Simulation summary

C16H13Br2NO [P2_1/m] by r2SCAN+rVV10 → electron effective mass 4.40 m_e
IrScSr3O6 [R-3c] by r2SCAN → electron effective mass 1.40 m_e
VCoP [Pnma] by HSE06 → electron effective mass 1.20 m_e
AgLaBaTeSe2 [Cmcm] by r2SCAN+rVV10 → electron effective mass 0.83 m_e
Ba2CdH6P4O16 [P2_1/c] by r2SCAN → electron effective mass 0.60 m_e
Sr4N2Cl5 [Immm] by r2SCAN+rVV10 → electron effective mass 5.90 m_e
Sc2CuNaSe4 [Cmcm] by r2SCAN → electron effective mass 0.90 m_e
Rb2DyYS4 [P2/m] by r2SCAN+rVV10 → electron effective mass 0.56 m_e
aluminium selenide (Al2Se3) [I4_1md] by r2SCAN+rVV10 → electron effective mass 0.36 m_e
MnMgSe2 [R-3m] by r2SCAN → electron effective mass 0.36 m_e
SnTlNaF6 [P312] by r2SCAN → electron effective mass 0.74 m_e
YPmNa2S4 [P2/m] by r2SCAN → electron effective mass 0.60 m_e